First-principles data

r2SCAN+rVV10 predicts that a free-standing (112̄0) film of hexagonal La₂O₃, space group P-3m1, 8 cation layers thick (indexed on a 3.9 × 3.9 × 6.1 Å cell, with 4 H2O taken up on each face per 41 Å² cell) (remark: not checked against measurements; some molecules are loosely bound and turn easily; sensitive to the arrangement of H) has a mean Bader charge of H2O bound to 1 cation (at the face with the lower vacuum level) of -0.04 e.